Calculated properties

The reaction SiMe2(NMe2)2 → SiC6H18N2(H)* (in which the surface's O-H bond parts, with what it took from the surface in brackets; SiMe2(NMe2)2 = bis(dimethylamino)dimethylsilane) on TiN(111), with a full layer of O in the places of the next N, and H on one O in three (0.93 nm² cell, gas at 10 Pa) was studied in transition-state theory on r2SCAN+rVV10 (remark: this method missed its lab check on sticking probabilities; no saddle was found; the product can fall back, so it assumes a further step that takes 1 s), where its lg(r$_{net}$ / s⁻¹) per site, competing pathways excluded, T = 150 °C equals -0.9, its lg(r$_{net}$ / s⁻¹) per site, competing pathways excluded, T = 250 °C equals -3.6, its lg(r$_{net}$ / s⁻¹) per site, competing pathways excluded, T = 350 °C equals -5.3 and its lg(r$_{net}$ / s⁻¹) per site, competing pathways excluded, T = 450 °C equals -6.6.
Within r2SCAN+rVV10, a rutile TiO$_2$ supercell (16 formula units) containing 1 oxygen vacancy and 2 Al substituting for Ti (RuO$_2$-clamped (110) epitaxial film, most stable arrangement identified, space group Cm, ideal rutile axis convention with a ≤ b) (remark: not checked against measurements; the rutile cell can't hold a distortion that may lower it; for one orientation of the dopants; undoped rutile TiO2 comes out much too soft; includes local shifts around the defects) is found to have an avg. Ti polar shift ∥ a of 0.042 Å, an avg. Ti polar shift ∥ b of 0.042 Å and a polar displacement parallel to c averaged over titanium sites of 0.103 Å.
Within HSE06 on r2SCAN geometries, an O atom (bonded to 1 In, 1 Ga and 1 Zn; 1.74 Å from the defect) at interstitial H (charge +1; as a hydroxyl; nearest metals Ga at 2.4 Å, Zn at 2.5 Å, In at 2.7 Å, Ga at 2.8 Å and In at 3.1 Å) in amorphous InGaZnO4 (remark: such values missed their lab check; a learned potential made the glass) is found to have a ¹⁷O quadrupolar coupling constant C_Q of 4.51 MHz.
Within ωB97M-V//ωB97X-D3(BJ), gaseous Hf(OMe)4(NCMe) (name: (acetonitrile)tetramethoxohafnium) is found to have an rms radius of the anion orbital holding the extra electron after geometry relaxation of 1.9 Å.
gaseous WClBr (name: bromochlorotungsten) was studied in ωB97M-V//ωB97X-D3(BJ) (remark: a ground state's spin is unsure), where its W 5d weight in the hole orbital created by vertical ionization equals 69 %, its Br 4p weight in the hole orbital created by vertical ionization equals 16 %, its Cl 3p weight in the hole orbital created by vertical ionization equals 13 % and its root-mean-square (RMS) radius of the orbital from which the electron is removed in vertical ionization equals 1.7 Å.
Within r2SCAN ΔSCF on r2SCAN+rVV10 geometries, a C atom (bonded to 2 H, C and Ru; one of 2 alike) of intact adsorbed tricarbonyl(2,3-dimethylbutadiene)ruthenium on bare Ru(0001) (coverage 0.99 per nm²) (remark: its lab check passed, but had no case like this; at best metastable, as a reacted form is lower; a charge-transfer final state, so the main line may lie higher) is found to have a binding energy of the C 1s photoemission line (zero at the Fermi level, calibrated using one measured line) of 283.68 eV.
the 180° domain wall on (11-20) in wurtzite Al0.667Gd0.333N (the armchair inversion boundary, one random arrangement of 240 sites) was studied in HSE06 on r2SCAN+rVV10 geometries (remark: not checked against measurements), where its E$_{DW}$ equals 211 mJ/m² and its average activation energy per unit wall area for moving a flat domain wall by one step equals 184 mJ/m².
fragmentation of a free SI molecule into atomic sulfur and the I⁻ anion upon electron capture was studied in CCSD(T)//ωB97X-D3(BJ) (remark: not checked against measurements), where its thermodynamic threshold energy at 0 K equals -0.84 eV.
Within DFT (r2SCAN), monoclinic (P21/c) HfO2 with Y on 12.5% of the cation sites and compensating vacancies on 3.12% of the O sites (clamped to the polar phase's (111) plane at +2% biaxial strain, in its own lowest orientation, one quasi-random Hf28Y4O62 cell) (remark: not checked against measurements) is found to have a mean static dielectric constant at fixed strain of 18.3, a static relative permittivity perpendicular to the film plane, strain held fixed, long axis inclined about 55° and twofold axis about 55° to the normal, the normal within the obtuse monoclinic angle of 18.8, a mean electronic dielectric constant of 4.53, a smallest principal static relative permittivity, strain-clamped of 15.7, a middle eigenvalue of the static dielectric tensor at fixed strain of 19.0 and an ε$_{max}$^S (static, largest principal value) of 20.2.
Within rev-vdW-DF2//r2SCAN+rVV10, the reaction Br* + H* → HBr(g) (recombinative desorption) at the two atoms of one dimer (Si-Br and Ge-H) on otherwise hydrogen-terminated Si(001) 2x1 surface (2.36 nm² simulation cell) (remark: not checked against measurements) is found to have an overall reaction energy, products separated of 2.45 eV.
Within r2SCAN+rVV10, AlMe3 adsorbed on hydroxylated α-Al2O3(0001), with 5.1 terminal OH and 5.1 bridging OH per nm² (coverage 0.73 × 10¹⁴ cm⁻², molecular state) is found to have a net Bader charge of the adsorbate of 0.04 e and a vacuum level shift upon adsorption of 0.30 eV.
CH$_3$C(CH$_2$)OH(ads) → CH$_3$C(CH)OH(ads) + H(ads) on the Cu(111) surface was studied in rev-vdW-DF2 (remark: this method missed its lab check), where its transition-state energy relative to the adsorbed reactant equals 1.29 eV and its E$_a$,app (from the gas-phase reactant) equals 0.68 eV.
Within PBEsol on HSE06 geometries, the Si vacancy (V$_{\mathrm{Si}}$) in beta-CSi (3C structure, Q = -1, electron spin 3/2, defect symmetry roughly Td (-43m)) is found to have a N↑ − N↓ summed over all C atoms of 2.78 electrons and a N↑ − N↓ summed over all Si atoms of 0.22 electrons.
The O atom (of those within 4 Å) whose 1s level changes most at an O vacancy (charge 0) in amorphous In-Ga-Zn oxide (In:Ga:Zn = 4:1:1) was studied in r2SCAN with half a core hole (remark: such values missed their lab check; a learned potential made the glass; some sites may ionize in a larger cell; some sites aren't minima in HSE06; some sites include a lasting rearrangement of the glass), where its centroid energy E$_c$ of the O K-edge X-ray absorption spectrum (integration window 528–548 eV, 1 eV broadening, measured ZnO peak as energy calibrant, largest value for 12 sites) equals 539.00 eV, its 1σ of the O K-edge XANES centroid (N = 12 sites) equals 0.30 eV, its mean change in the oxygen K-edge X-ray absorption onset energy of the same atom on introducing the defect (12 sites) equals -0.36 eV, its edge-onset shift ΔE in the O K-edge absorption spectrum versus the same atom in the defect-free host, lowest of 12 sites equals -0.87 eV, its shift in the O K-edge onset energy relative to the same atom in the defect-free structure, highest value among 12 sites equals 0.20 eV and its spread (1 s.d.) of the X-ray absorption onset shift at the oxygen K edge among 12 sites equals 0.28 eV.
Within DFT-PBEsol, P21/c HfO$_2$ (film constrained in plane to the (101) net of the polar phase, biaxially strained by -2%, in its own energetically favored orientation) (remark: not checked against measurements; the monoclinic phase is strongly distorted) is found to have a mean static dielectric constant at fixed strain of 28.8, a static permittivity normal to the film (at fixed strain, with its long axis at about 45° to the film's normal, its twofold axis in the film's plane and the normal within its acute angle) of 22.1, a mean electronic dielectric constant of 4.94, a smallest principal static relative permittivity, strain-clamped of 16.4, a middle eigenvalue of the static dielectric tensor at fixed strain of 23.5 and an ε$_{max}$^S (static, largest principal value) of 46.6.
Within binary-encounter-Bethe (BEB) theory on Hartree-Fock orbitals with an ωB97M-V threshold, gaseous SbOBr3 (name: tribromooxoantimony) (remark: not checked against measurements) is found to have an electron-impact total ionization cross section (TICS) at 12 eV of 0.645 Å², an electron-impact total ionization cross section (TICS) at 15 eV of 2.75 Å², an electron-impact total ionization cross section (TICS) at 20 eV of 6.82 Å², an electron-impact total ionization cross section (TICS) at 30 eV of 11.9 Å², an electron-impact total ionization cross section (TICS) at 50 eV of 15.7 Å² and an electron-impact total ionization cross section (TICS) at 70 eV of 16.3 Å².
Within one-shot HSE06 on r2SCAN+rVV10 orbitals and geometries, a free-standing (101) film of 6 cation layers cut from polar orthorhombic (Pca21) Hf0.5Zr0.5O2 (polar axis c, Hf and Zr in alternate planes, with 1 × (OH⁻ added on the positive face and H⁺ added on the negative face) per 37 Å² cell) (remark: not checked against measurements; sensitive to the arrangement of H) is found to have an ionisation energy change ΔIE from the bare film (bulk band-edge reference, two-face average) of -0.73 eV.
Ge on the N site (Ge$_{\mathrm{N}}$) in 2H-AlN (charge +1, spin 1, about Cs symmetry, nucleus: Al with 3 N at 1.84 to 1.87 Å and 1 Ge at 2.32 Å, 2.32 Å from the atom with the most spin, mean of 2 alike) was studied in DD-PBE0 on HSE06 geometries (remark: the isotropic part lacks core polarization), where its isotropic hyperfine parameter a for ²⁷Al equals 31.5 MHz and its ²⁷Al dipolar hyperfine coupling b (A$_∥$ = a$_{iso}$ + 2b) equals 8.37 MHz.
Within PBEsol + spin-orbit coupling + Landauer transport, the Σ55 (9-52)[11-2] symmetric tilt grain boundary in bcc W (remark: the same calculation in r2SCAN missed its lab check) is found to have an area-normalized resistance of 1.71 fΩ m², a mean electron reflection probability of 57.3 % and a Landauer conductance per unit cross-sectional area of 0.3357 ×10¹⁵ S/m².
AlAu (P2$_1$/m) (0.2 at% Au above stoichiometry, axes chosen so that β = 92°) was studied in r2SCAN + transition-state theory with r2SCAN vibrations (remark: this method missed its lab check on diffusion in compounds; a lower path may exist), where its -d ln D/d(1/k$_{BT}$) at 300 °C, D being the net-transport (not tracer) diffusivity of Au along b equals 0.82 eV, its base-10 logarithm of the net-transport diffusion coefficient of gold along [010], as distinct from its tracer value, in cm²/s at 100 °C equals -17.0, its base-10 logarithm of the net-transport diffusion coefficient of gold along [010], as distinct from its tracer value, in cm²/s at 300 °C equals -13.1, its base-10 logarithm of the net-transport diffusion coefficient of gold along [010], as distinct from its tracer value, in cm²/s at 400 °C equals -12.0, its pre-exponential factor of the net-transport (non-tracer) diffusion coefficient of Au along the b axis equals 1e-06 cm²/s and its ΔV* for Au diffusion ∥ b (net transport, not tracer) equals 0.64 atomic volumes.
Within scalar-relativistic LDA, a neutral P atom interacting with a neutral Mo atom in vacuum (ΔE = E$_{pair}$ − ΣE_atom, lowest electronic state identified) (remark: not checked against measurements) is found to have a potential energy of interaction with the atoms 0.2 Å apart of 11373.5 eV, a potential energy of interaction with the atoms 0.25 Å apart of 6959.1 eV, a potential energy of interaction with the atoms 0.3 Å apart of 4552.6 eV, a potential energy of interaction with the atoms 0.35 Å apart of 3157.5 eV, a potential energy of interaction with the atoms 0.4 Å apart of 2266.8 eV and a potential energy of interaction with the atoms 0.45 Å apart of 1622.9 eV.
Within CCSD(T)//ωB97X-D3(BJ), dissociative electron attachment to gas-phase NbBr$_4$ yielding Br⁻ and NbBr$_3$ (remark: not checked against measurements) is found to have a thermodynamic threshold energy at 0 K of 0.21 eV.
Within ωB97M-V//ωB97X-D3(BJ), the gas-phase dissociation CuH(acac)⁻ → Cu(acac)⁻ + H (acac: acetylacetonato) (remark: not checked against measurements; the double hybrid and the other functionals disagree) is found to have a 0 K dissociation energy of 3.52 eV.
Within r2SCAN+rVV10, adsorbed SiCl$_4$ on a bare α-MoO$_3$ (010) surface (coverage 0.77 × 10¹⁴ cm⁻², molecular state) is found to have a net Bader charge of the adsorbate of 0.03 e and a vacuum level shift upon adsorption of -0.07 eV.